DFT results

When interstitial H in the Si₄O₅N₂/Si(001) interface region (bonded to 1 N (charge +1) or 1 Si (charge -1), 0.9 Å into Si from interface 2) is calculated with r2SCAN (remark: one site in one model; its depth differs with its charge; the same calculation in HSE06 missed its lab check), the +1/-1 CTL with respect to the VBM of Si is 0.74 eV.

We ran r2SCAN on the H interstitial near the SiO₂/Si(001) interface (model 2) (0.1 Å into Si, measured from interface 2, 2 Si bonds (q = +1), 1 Si bonds (q = -1)) (remark: one site in one model; one charge is only metastable; its depth differs with its charge; the same calculation in HSE06 missed its lab check) and found that its 0/-1 CTL with respect to the VBM of Si is 0.88 eV.

When an O vacancy near the interface of a HfO₂ and SiO₂ bilayer on Si(001), HfO₂ outermost (0.1 Å into the amorphous SiO2 from interface 2, the first interface of SiO2 with HfO2, at a site bonded to 2 Hf + 1 Si) is calculated with HSE06 (remark: one site in one model; not converged with the cell's size; this method missed its lab check), the +2/0 CTL with respect to the VBM of Si is 0.34 eV, the trap level depth Ec − Et for the +2/0 transition, relative to Ec of silicon is 0.79 eV, the Et − Ev (+2/0), a-SiO₂ is 3.85 eV, the conduction band minimum of amorphous SiO₂ minus the (+2/0) charge transition level is 3.62 eV, the Et − Ev (+2/0), a-HfO₂ is 3.54 eV and the conduction band minimum of amorphous HfO₂ minus the (+2/0) charge transition level is 2.02 eV.

When oxygen vacancy (V_O) in the vicinity of the HfO₂/Si(001) interface (0.3 Å into the amorphous HfO2 from interface 1, the upper (001) face of Si against HfO2) is calculated with r2SCAN (remark: one site in one model; one charge is only metastable; the defect moves or rebonds away from this site; a nearby site is lower; a lower structure may be missing; the same calculation in HSE06 missed its lab check), the +2/0 CTL with respect to the VBM of Si is -0.31 eV.

When N occupying a lattice site of Si with additional H near the interface between a film of Al₂O₃ and its Si(001) substrate (3.5 Å beneath the top (001) surface of Si in contact with Al₂O₃, interface 1) is calculated with TASK (remark: one site in one model; one charge is only metastable; the same calculation in HSE06 missed its lab check), the -1/-2 CTL with respect to the VBM of Si is 1.02 eV.

When a complex of added H and an N dangling bond (two Si nearest neighbors) in the vicinity of the Si₃N₄/Si(001) interface (at a depth of 0.7 Å in the Si from interface 1) is calculated with HSE06 (remark: one site in one model; a lower structure may be missing; includes a wider rearrangement of the stack; this method missed its lab check), the +2/0 CTL with respect to the VBM of Si is 0.06 eV.

We ran r2SCAN on a Si_3≡Si• defect near the interface of the ZrO₂/SiO₂/Si(001) stack (0.7 Å deep in Si, interface 4, bottom Si(001)/SiO₂ interface) (remark: one site in one model; the same calculation in HSE06 failed its lab check) and found that its 0/-1 CTL with respect to the VBM of Si is 0.54 eV.

We ran HSE06 on a complex of added H and an N dangling bond (two Si nearest neighbors) in the vicinity of the Si₂N₂O/Si(001) interface (0.4 Å deep in a-Si₂N₂O, measured from interface 1) (remark: one site in one model; a metastable level; a lower structure may be missing; its depth differs with its charge; this method missed its lab check) and found that its +2/+1 CTL with respect to the VBM of Si is 0.12 eV.

We ran HSE06 on interstitial H near the interface of Hf0.5Zr0.5O2/SiO2 on Si(001) (1.4 Å into the amorphous Hf0.5Zr0.5O2 from interface 3, the second interface of SiO2 with Hf0.5Zr0.5O2, bonded to 1 O at charge +1, bonded to 1 Hf + 1 Zr at charge -1) (remark: one site in one model; not converged with the cell's size; this method missed its lab check) and found that its +1/-1 CTL with respect to the VBM of Si is 0.46 eV, its trap level depth Ec − Et for the +1/-1 transition, relative to Ec of silicon is 0.67 eV, its Et − Ev (+1/-1), a-Hf₀.₅Zr₀.₅O₂ is 3.72 eV, its conduction band minimum of amorphous Hf₀.₅Zr₀.₅O₂ minus the (+1/-1) charge transition level is 1.58 eV, its Et − Ev (+1/-1), a-SiO₂ is 4.32 eV and its conduction band minimum of amorphous SiO₂ minus the (+1/-1) charge transition level is 3.16 eV.

When a Si vacancy near the interface of pseudomorphic Si₀.₇₅Ge₀.₂₅ on Si(001) (z = 7.6 Å into Si₀.₇₅Ge₀.₂₅, with z = 0 at interface 1, site surrounded by 1 Ge and 3 Si nearest neighbours) is calculated with HSE06 (remark: one site in one model; this method missed its lab check), the -1/-2 CTL with respect to the VBM of Si is 1.01 eV and the trap level depth Ec − Et for the -1/-2 transition, relative to Ec of silicon is 0.12 eV.